DFT results

[SevenNet-l3i5 (machine-learned potential)] K3NaP2O6F2 [P-3m1, trigonal], neutral Na antisite on the K site (NaK) (6-fold site), relative to the pure elements, supercell of 42 atoms: formation energy = 0.5 eV